rhombohedral NbV3O6 (R3, no. 146), double counting: following, bands: r2scan, kelvin: 600, wavelength: 633 by r2SCAN+DMFT at 600 K with no U on the anions -> reflectance at 633 nm by DMFT 21 %, absorption coefficient at 633 nm by DMFT 13.0 per μm, photon energy at which an insulator's absorption reaches 5 per μm by DMFT 1.1 eV, solar absorptance of a 200 nm film by DMFT 82 %
hexagonal CuCrS2 (P63mc, no. 186), double counting: following, bands: r2scan, kelvin: 600, wavelength: 633 by r2SCAN+DMFT at 600 K with no U on the anions -> reflectance at 633 nm by DMFT 43 %, absorption coefficient at 633 nm by DMFT 35.5 per μm, photon energy at which an insulator's absorption reaches 5 per μm by DMFT 1.1 eV, solar absorptance of an insulator's 200 nm film by DMFT 82 %
tetragonal TaVO4 (I41md, no. 109), double counting: following, bands: r2scan, kelvin: 600, wavelength: 633 by r2SCAN+DMFT at 600 K with no U on the anions -> reflectance at 633 nm by DMFT 17 %, absorption coefficient at 633 nm by DMFT 4.5 per μm, photon energy at which an insulator's absorption reaches 5 per μm by DMFT 2.3 eV, solar absorptance of a 200 nm film by DMFT 51 %
tetragonal NbMoO4 (P-421m, no. 113), double counting: following, bands: r2scan, kelvin: 600, wavelength: 633 by r2SCAN+DMFT at 600 K with no U on the anions -> reflectance at 633 nm by DMFT 28 %, absorption coefficient at 633 nm by DMFT 24.8 per μm, photon energy at which an insulator's absorption reaches 5 per μm by DMFT 1.0 eV, solar absorptance of an insulator's 200 nm film by DMFT 82 %